Computed values

Calculations on SbGaAs2 (No. 160) with DFT (LDA) (remark: without LO-TO splitting) yield a highest phonon wavenumber at q = 0 (without LO–TO splitting) of 276 cm^-1.